We ran r²SCAN+rVV10 with HSE06 band edges on a Mg_Al center in tetragonal Ag1 Al2 Cu1 Te4 (space group I-4, #82) (Wyckoff position 2d (0, 0.5, 0.75), growth conditions most favorable for the defect) and found that its formation energy with the Fermi level at midgap is -0.17 eV.

We ran DD-RSH-CAM on a H_i center in monoclinic Al2 As4 Sr3 (space group C2/c, #15) and found that its ε(+/−) − Ev is 0.55 eV and its Ec − ε(+/−) is 1.36 eV.